Task: estimate the rVV10 result for La3H2FCl6 [Cm].
Answer: compression modulus 31 GPa